Calculated properties

We ran r2SCAN on Mn4Ge [I4/m] and found that its net magnetic moment is 0.00 μB/atom. When K8Nb8V6O39 [P-3m1] is calculated with r2SCAN+rVV10, the net magnetic moment is 0.00 μB/atom.